| Compound | Space group | Case | Functional | Remark | Result | observed |
|---|---|---|---|---|---|---|
| ScO2 | C2/m | +2.4% biaxial strain in the (001) plane | r2SCAN+D3(BJ) | - | conduction-band effective mass 1.70 m0 | - |
| LiLuO2 | I41/amd | +0.75% biaxial strain in the (110) plane | HSE06 | - | volume per atom 12.2 Å³ per atom | - |
| Ag2CuPO4 | P1 | +1.6% uniaxial strain along [001] | LAK | - | conduction-band effective mass 0.86 m0 | - |
| LaLiCu2Ni2 | P-3m1 | +2% biaxial strain in the (10-10) plane | PET-MAD-S 1.6 (machine-learned potential) | - | strain energy per atom 3.693 meV/atom; average in-plane stress (tensile positive) 1.970 GPa | - |
| scheelite yttrium niobate | - | - | HSE06 | - | lattice constant a 5.185 Å; unit-cell parameter c 10.97 Å; crystal density 5.535 g/cm3; mean nearest-neighbor separation 1.940 Å | a = 5.16, c = 10.89 Å (fergusonite-(Y), scheelite type), density = 5.7 g/cm³ (fergusonite, tetragonal, natural mineral) |
| IrMn$_{7}$ | Fm$\bar{3}$m | - | MACE-MPA-0 (machine-learned potential) | - | volume per atom 11.8 Å³ per atom | - |
| KNaNb$_{2}$S$_{6}$ | Cm | - | PBEsol | - | mean first-shell distance ⟨R⟩ for the S site 2.500 Å | - |
| Pd3Au2AgPb2 | Amm2 | - | MS-B86bl | doubtful: it includes the strain energy of another functional's geometry | E$_{form}$ -0.08 eV atom⁻¹ | - |
| Cu2GaScS4 | I-4 | - | PBEsol | - | conduction-band effective mass 0.78 m0 | - |
| Yb$_{2}$AgAuIn$_{4}$ | Amm2 | - | LDA | doubtful | density of states within about 0.2 eV of the Fermi energy 0.340 states/eV per atom | - |
| TaW2Rh | Fm-3m | - | r2SCAN | - | E$_{form}$ 0.21 eV atom⁻¹ | - |
| Pd$_{6}$Ga | R$\bar{3}$ | - | r2SCAN | - | density of states within about 0.2 eV of the Fermi energy 0.847 states/eV per atom | - |
| ordered V$_{2}$Al$_{0.5}$Ga$_{0.5}$ | Cmmm | - | PBEsol | - | density of states within about 0.2 eV of the Fermi energy 0.893 states/eV per atom | - |
| Ti2TaCr | P4/mmm | - | PBEsol | - | calculated bandgap energy 0.00 eV | - |
| LiTaO$_{2}$ | P3m1 | P3m1 ordered phase, 38% dissimilar pairs | AM05 | - | density of states within about 0.4 eV of the Fermi energy 0.264 states/eV per atom | - |
| NbSnPtTe$_{6}$ | R3 | under biaxial strain of -2% in the (0001) plane | v2-sregTM | - | calculated bandgap energy 0.00 eV | - |
| BaSb$_{4}$O$_{6}$ | P4/mmm | - | WC | - | volume per atom 16.4 Å³ per atom | - |
| HgP$_{2}$ | P6$_{3}$/mmc | - | r2SCAN+D3(BJ) | - | volume per atom 22.5 Å³ per atom | - |
| CdFe3O4 | R-3m | - | LDA+U | - | volume per atom 10.0 Å³ per atom | - |
| CuIn$_{6}$Sb$_{2}$ | P$\bar{6}$2m | - | PBEsol | - | volume per atom 24.4 Å³ per atom | - |
| GdAgOSe | P4/nmm | under biaxial strain of +4.5% in the (001) plane | PBEsol | - | lattice constant a 4.125 Å; unit-cell parameter c 8.697 Å; crystal density 8.083 g/cm3; mean nearest-neighbor separation 2.519 Å; shortest Se–neighbor distance in the first coordination shell 2.731 Å; distance from selenium to the furthest atom in its first coordination sphere 2.731 Å | - |
| VFeNi$_{4}$ | Cmmm | - | PBEsol | doubtful | longitudinal sound speed in the polycrystalline material 6.427 km s⁻¹; transverse elastic wave velocity in the polycrystal 3.479 km s⁻¹; Debye characteristic temperature from elastic data 525.1 K | - |
| Sr$_{2}$FeCrSe$_{6}$ | Fm$\bar{3}$m | at 4 GPa | PBEsol | - | volume per atom 21.6 Å³ per atom | - |
| Rb$_{3}$SbF$_{6}$ | R3 | - | HSE06 | - | lattice constant a 6.870 Å; unit-cell parameter c 15.75 Å; crystal density 3.809 g/cm3; mean nearest-neighbor separation 2.351 Å; shortest F–neighbor distance in the first coordination shell 2.059 Å; distance from fluorine to the furthest atom in its first coordination sphere 2.319 Å | - |
| BaCaP | P4/nmm | - | r2SCAN | - | E$_{form}$ -0.95 eV atom⁻¹ | - |
| Ni10HgAu | C2/m | - | PBEsol+DMFT | - | highest long-lived on-site d-electron moment in the paramagnetic (PM) phase 0.331 μ_B; max. d-shell μ$_{inst}$ 1.026 μ_B; quasiparticle mass renormalisation 2.365 | - |
| GaB$_{3}$N$_{2}$P$_{2}$ | - | ultrathin sheet, +2% in-plane uniaxial strain perpendicular to the shortest lattice vector | HSE06 | - | lattice constant a 3.047 Å; b lattice parameter 5.354 Å; mean nearest-neighbor separation 1.618 Å; height difference Δz between the highest and lowest atoms 3.327 Å; shortest N–neighbor distance in the first coordination shell 1.377 Å; distance from nitrogen to the furthest atom in its first coordination sphere 1.430 Å | - |
| BaSrPb$_{2}$Se$_{4}$ | P2/m | - | HSE06 | - | volume per atom 31.6 Å³ per atom | - |
| MgRh$_{4}$Al$_{3}$ | Cmmm | under biaxial strain of +1% in the (001) plane | PBEsol | - | density of states within about 0.2 eV of the Fermi energy 0.182 states/eV per atom; strain energy per atom 2.789 meV/atom; average in-plane stress (tensile positive) 3.485 GPa | - |
| Zn$_{2}$Sn$_{2}$As$_{3}$P | C2 | - | r2SCAN | - | E$_{form}$ -0.26 eV atom⁻¹ | - |
| Ca$_{4}$NiCu$_{3}$ | Pmm2 | - | PET-OMat-S (machine-learned potential) | - | volume per atom 23.1 Å³ per atom | - |
| strontium | Im$\bar{3}$m | under biaxial strain of -0.75% in the (111) plane | LDA | - | calculated bandgap energy 0.00 eV | unstrained Sr (fcc, Fm-3m): band gap = 0 eV (a metal, no gap) |